Simulation summary

formula; space group; lab value; functional; result
FeCrBr6; R3; -; r2SCAN+rVV10; "density 4.55 g/cm³; energy above competing phases -2 meV/atom; cohesive energy 3.07 eV/atom"
Fe₃IrP₈; P2/m; -; r²SCAN; "density 6.34 g/cm³; energy above competing phases 62 meV/atom; cohesive energy 4.50 eV/atom; states at Fermi level 0.14 per eV per atom"
Li2Fe2O5; C2/m; -; r2SCAN+U; "density 3.94 g/cm³; energy above competing phases 94 meV/atom"
K₃Mn₂Si₂O₈; P2; -; GGA-PBE; "density 2.85 g/cm³; energy above competing phases 38 meV/atom; cohesive energy 5.08 eV/atom"
BP4S3Br3; P21/m; -; r2SCAN+D4; "density 2.77 g/cm³; energy above competing phases 11 meV/atom"
Dy₂CoIrO₆; P2₁/c; -; r²SCAN; density 10.27 g/cm³
ErZnF₅; Immm; -; GGA-PBEsol; density 6.82 g/cm³
YFeCo; Imma; -; r²SCAN; "density 7.00 g/cm³; energy above competing phases 72 meV/atom; cohesive energy 4.58 eV/atom; states at Fermi level 0.51 per eV per atom"
YNiI; P-3m1; -; r2SCAN+rVV10; "density 5.75 g/cm³; energy above competing phases -7 meV/atom; cohesive energy 4.53 eV/atom; states at Fermi level 0.65 per eV per atom"
Li3Fe5VF18; P321; -; r2SCAN+U; density 3.73 g/cm³
K2OsBr6; P21/c; -; r2SCAN+rVV10; "density 4.66 g/cm³; energy above competing phases -38 meV/atom; cohesive energy 3.20 eV/atom"
YTcN₃; R3c; -; r²SCAN; "density 6.35 g/cm³; cohesive energy 5.65 eV/atom; states at Fermi level 0.532 per eV per atom"
monoclinic double perovskite Sr₂MnTeO₆; -; -; r2SCAN+U; "density 5.78 g/cm³; energy above competing phases -39 meV/atom"
Fe5SnS8; R-3m; -; r²SCAN; "density 4.23 g/cm³; energy above competing phases 6 meV/atom; cohesive energy 4.12 eV/atom; states at Fermi level 0.57 per eV per atom"
InTaS₃I; Cmc2₁; -; r2SCAN+rVV10; "density 5.16 g/cm³; energy above competing phases 46 meV/atom; cohesive energy 4.52 eV/atom; states at Fermi level 0.29 per eV per atom"
DyCuS₂; R-3m; -; rev-vdW-DF2; density 6.42 g/cm³
Ce₂Co₃Si; R-3m; -; GGA-PBE; "density 8.75 g/cm³; cohesive energy 5.20 eV/atom; states at Fermi level 1.09 per eV per atom"
Zn₃Ga₂Te₆; C2; -; r²SCAN; "density 5.55 g/cm³; energy above competing phases 12 meV/atom; cohesive energy 2.65 eV/atom"
CsInSn₂S₆; P-31m; CsInSn2S6 (trigonal): density 3.681 g/cm³ (calculated from X-ray cell); GGA-PBE; "density 3.54 g/cm³; energy above competing phases -25 meV/atom; cohesive energy 3.43 eV/atom"
Na2MgGe5; I-42d; -; r²SCAN; "density 4.06 g/cm³; energy above competing phases 36 meV/atom; cohesive energy 3.04 eV/atom"
Na₂SrCdSb₂; Pmc2₁; -; r²SCAN; "density 4.66 g/cm³; cohesive energy 2.41 eV/atom"
Zr₃RuIr₂Sn₃; I-4m2; -; r²SCAN; "density 9.61 g/cm³; energy above competing phases 98 meV/atom; cohesive energy 5.93 eV/atom; states at Fermi level 1.60 per eV per atom"
ScRhAs; P-62m; -; r²SCAN; "density 7.55 g/cm³; cohesive energy 5.32 eV/atom; states at Fermi level 0.66 per eV per atom"
Cs5GdS4; I-4; -; GGA-PBE; "density 3.64 g/cm³; energy above competing phases 33 meV/atom; cohesive energy 3.27 eV/atom"
LiSr2AlS4; P21; -; GGA-PBE; "density 3.05 g/cm³; energy above competing phases 26 meV/atom; cohesive energy 4.27 eV/atom"
Fe(OH)₂F; Cm; -; r²SCAN; "density 2.99 g/cm³; cohesive energy 4.19 eV/atom"
Tl₂Ag₂HfSe₄; P4₂/mcm; -; r2SCAN+rVV10; "density 7.37 g/cm³; energy above competing phases 50 meV/atom; cohesive energy 3.85 eV/atom"
BeP₂O₆ (beryllium polyphosphate); C2/c; -; r2SCAN+rVV10; "density 1.99 g/cm³; energy above competing phases 44 meV/atom; cohesive energy 5.61 eV/atom"
Na₂PtSe₂; Cmc2₁; -; vdW-DF-cx; "density 5.87 g/cm³; energy above competing phases -25 meV/atom"
CrI₂ (chromous iodide); P312; CrI2 (phase not stated): density 5.1 g/cm³ (298 K), cohesive energy 2.65 eV per atom (heats of formation); r2SCAN+rVV10; "density 5.32 g/cm³; energy above competing phases 62 meV/atom; cohesive energy 2.75 eV/atom; states at Fermi level 0.67 per eV per atom"
BaCeO₃ (barium cerium oxide); Pnma; density 6.355 g/cm³ (perovskite type, X-ray cell volume); r²SCAN; "density 6.30 g/cm³; energy above competing phases -39 meV/atom; cohesive energy 6.33 eV/atom"
KSrSb; P63/mmc; -; optB86b-vdW; "density 4.01 g/cm³; energy above competing phases -53 meV/atom"